Computed values

According to r2SCAN-D4/SMD//B3LYP-D4, the cleavage of the Si–O bond in the Ti silicate model cluster SiF3-OTi(OH)3 by aqueous HF (3 further explicit waters, etchant at 1 mol/L, associative path) (remark: this method missed its lab check; the change with temperature is unreliable; the metal has fewer neighbors than in many solids, so may react far more easily than its film; the metal may hold too few waters; forms with a further bridge, which can be much lower, were left out) has a log10(k_Eyring/s⁻¹) per bond at 80 °C with 1 mol/L etchant of 6.4.
At the ωB97M-V/C-PCM//B3LYP-D4 level, the aqueous cleavage of the Si-Ge bond of SiH2(GeH3)-GeH3 (a cluster model of SiGe) by HF with H3O⁺ (3 further explicit waters, etchant at 1 mol/L, its parts already together, associative path) (remark: this method missed its lab check; the change with temperature is unreliable; ωB97M-V's barriers for Ge and SiGe are far above those from measured etch rates) shows a base-10 logarithm of the per-bond Eyring rate in s⁻¹ at 80 °C and a pre-associated etchant concentration of 1 mol L⁻¹ of -12.5.